First-principles data

Crystal  Symmetry  Case  Functional  Displacement of F from the ideal lattice site [Å]
copper  Fm-3m, cubic  complex of an interstitial B atom and a substitutional F_Cu defect, 108-site supercell, pair distance 3.49 Å, no shared host neighbors, B coordinated to 6 Cu  r2SCAN  0.45